[transition-state theory on HSE06-D3(BJ)//r2SCAN+rVV10] (100) germanium with a 2×1 dimer reconstruction and every dimer atom singly I-terminated, etch step (*Ge)2(*GeI)GeI + H2O(g) → (*Ge)2(*GeI)Ge(OH) + HI(g) (H2O replacing I), 1.28 nm² surface cell (remark: r2SCAN+rVV10 missed its lab check on barriers): log10(r/s⁻¹) for barrier crossing per vacant site from the gas at 1 Torr and 25 °C = -14.3, log10(r/s⁻¹) for barrier crossing per vacant site from the gas at 1 Torr and 250 °C = -7.5, log10(r/s⁻¹) for barrier crossing per vacant site from the gas at 1 Torr and 600 °C = -3.8, log10 of the forward rate constant (s⁻¹) at 25 °C, starting from the adsorbed reactant = -8.3, log10 of the forward rate constant (s⁻¹) at 250 °C, starting from the adsorbed reactant = 0.3, log10 of the forward rate constant (s⁻¹) at 600 °C, starting from the adsorbed reactant = 4.8
[transition-state theory on RPBE//r2SCAN+rVV10] α-cristobalite SiO2(101) terminated by 4.9 non-geminal single silanol groups per nm², reaction O-VO(OiPr)2* + H → O-VO(OiPr)(OCMe2)* + H2 (hydrogen abstraction by a radical; following O-H* + VO(OiPr)3 → O-VO(OiPr)2* + iPrOH; the grafted V is bonded to one O of the surface), 1.63 nm² surface cell (remark: not checked against measurements): log10(rate/s⁻¹) per free site from the gas at 1 Torr, 100 °C = 5.5, log10(rate/s⁻¹) per free site from the gas at 1 Torr, 200 °C = 5.5, log10(rate/s⁻¹) per free site from the gas at 1 Torr, 300 °C = 5.6, log10(rate/s⁻¹) per free site from the gas at 1 Torr, 400 °C = 5.6
[transition-state theory on HSE06-D3(BJ)//r2SCAN+rVV10] (100) silicon with a 2×1 dimer reconstruction and every dimer atom singly I-terminated, etch step (*Si)2(*SiI)SiI + HF(g) → (*Si)2(*SiI)SiF + HI(g) (HF replacing I), 1.18 nm² surface cell (remark: r2SCAN+rVV10 missed its lab check on barriers; includes the strain of a crowded layer): log10(r/s⁻¹) for barrier crossing per vacant site from the gas at 1 Torr and 25 °C = -15.9, log10(r/s⁻¹) for barrier crossing per vacant site from the gas at 1 Torr and 250 °C = -7.8, log10(r/s⁻¹) for barrier crossing per vacant site from the gas at 1 Torr and 600 °C = -3.4, log10 of the forward rate constant (s⁻¹) at 25 °C, starting from the adsorbed reactant = -10.4, log10 of the forward rate constant (s⁻¹) at 250 °C, starting from the adsorbed reactant = -1.1